First-principles data

[r2SCAN+rVV10] C/Ru(0001) at 0.25 ML coverage (remark: the added element's arrangement is assumed): d-band center of surface-layer Ru relative to the Fermi level = -1.65 eV